According to r²SCAN+rVV10, Be₂Sc in P6/mmm (non-spin-polarized) has a density ρ of 2.54 g cm⁻³, a cohesive energy of 4.05 eV atom⁻¹ and an electronic density of states at the Fermi level N(EF) of 0.477 per eV per atom. At the r²SCAN+rVV10 level, Sc₃AsSe₂ in Immm shows a density ρ of 5.03 g cm⁻³, a formation energy with respect to competing phases of 5 meV atom⁻¹, a cohesive energy of 5.33 eV atom⁻¹ and an electronic density of states at the Fermi level N(EF) of 0.48 per eV per atom. At the r²SCAN+U level, Fe₃NaO₅ in Cmcm shows a density ρ of 4.79 g cm⁻³ and a formation energy with respect to competing phases of 41 meV atom⁻¹. According to r²SCAN+rVV10, Hf₃Li₄S₈ in R3̄m has a density ρ of 4.93 g cm⁻³, a formation energy with respect to competing phases of 77 meV atom⁻¹ and a cohesive energy of 5.09 eV atom⁻¹. According to r²SCAN+U, Fe₇BP₈O₃₂ in P1 has a density ρ of 2.63 g cm⁻³ and a formation energy with respect to competing phases of 38 meV atom⁻¹. According to r2SCAN, TlHfF5 in P21/c has a density ρ of 7.65 g cm⁻³, a formation energy with respect to competing phases of -19 meV atom⁻¹ and a cohesive energy of 5.35 eV atom⁻¹. According to r2SCAN, ZnNa₂O₂ in P2₁/c has a density ρ of 3.65 g cm⁻³, a formation energy with respect to competing phases of 37 meV atom⁻¹ and a cohesive energy of 3.36 eV atom⁻¹. According to r²SCAN+rVV10, Cd₈Hg₃AgSe₁₂ in P1 has a density ρ of 6.25 g cm⁻³, a formation energy with respect to competing phases of 41 meV atom⁻¹, a cohesive energy of 2.53 eV atom⁻¹ and an electronic density of states at the Fermi level N(EF) of 0.32 per eV per atom. According to r2SCAN, Ti₂HfN₂ in Immm has a density ρ of 8.16 g cm⁻³, a formation energy with respect to competing phases of -17 meV atom⁻¹, a cohesive energy of 6.74 eV atom⁻¹ and an electronic density of states at the Fermi level N(EF) of 0.40 per eV per atom. At the r2SCAN level, TaP in Fm3̄m (non-spin-polarized) shows a density ρ of 10.98 g cm⁻³, a cohesive energy of 6.12 eV atom⁻¹ and an electronic density of states at the Fermi level N(EF) of 0.652 per eV per atom. Experimentally, TaP (tetragonal, I41md) has a density of 11.15 g/cm³ (theoretical density). At the PBEsol level, Al₂Mo₃C in P4₁32 shows a density ρ of 7.41 g cm⁻³, a formation energy with respect to competing phases of 53 meV atom⁻¹ and an electronic density of states at the Fermi level N(EF) of 0.64 per eV per atom. At the r2SCAN level, MgSO4 in Cmcm shows a density ρ of 3.02 g cm⁻³, a formation energy with respect to competing phases of -79 meV atom⁻¹ and a cohesive energy of 4.79 eV atom⁻¹. In experiments on it, the density is 2.96 g/cm³ (orthorhombic). In experiments on MgSO4 (phase not stated), the cohesive energy is 2708.1 kJ/mol (enthalpy of atomisation at 298 K). According to r2SCAN, Cu16Zn7MnSn8S32 in I-4 has a density ρ of 4.57 g cm⁻³, a formation energy with respect to competing phases of 3 meV atom⁻¹ and a cohesive energy of 3.65 eV atom⁻¹. At the r2SCAN level, NbMn3Pd12 in P4/mmm shows a density ρ of 10.58 g cm⁻³, a formation energy with respect to competing phases of 40 meV atom⁻¹, a cohesive energy of 4.45 eV atom⁻¹ and an electronic density of states at the Fermi level N(EF) of 0.66 per eV per atom. At the r²SCAN+rVV10 level, cubic HfPbO₃ shows a density ρ of 10.30 g cm⁻³, a formation energy with respect to competing phases of 52 meV atom⁻¹ and a cohesive energy of 6.44 eV atom⁻¹. According to r2SCAN, InSiS₃ in P3̄1m has a density ρ of 3.46 g cm⁻³, a formation energy with respect to competing phases of 14 meV atom⁻¹ and a cohesive energy of 3.91 eV atom⁻¹.